First-principles data

| crystal | symmetry | functional | result |
|---|---|---|---|
| CuRh4Ti3 | No. 166 | r2SCAN meta-GGA | mean Bader basin volume (Ti) 9.1 Å³; mean Bader basin volume (Rh) 18.5 Å³; mean Bader basin volume (Cu) 12.2 Å³ |
| RuIr6Cu | P4/mmm | r2SCAN meta-GGA | plasma frequency 5.66 eV; rms Fermi velocity 3.88 ×10⁵ m/s; resistivity times mean free path 6.92 ×10⁻¹⁶ Ω m²; lowest plasma frequency 4.71 eV; highest plasma frequency 6.07 eV; resistivity times mean free path along best axis 6.06 ×10⁻¹⁶ Ω m² |